compound	space group	method	transport spin polarization (negative if minority spins dominate) [%]	root mean square Fermi velocity [10⁵ m/s]	lowest plasma frequency ωp along any direction [eV]	ρλ [10⁻¹⁶ Ω m²]	ρλ figure of merit along the optimum axis [10⁻¹⁶ Ω m²]	ρ × λ (worst-case axis) [10⁻¹⁶ Ω m²]
MgSb2	Immm	r²SCAN+rVV10	0.00	8.67	4.84	16.3	12.6	19.5